Simulation summary

Calculations on Ag2ZnSiTe4 in I-4 with vdW-DF-C09 yield an E_f of 0.01 eV/atom.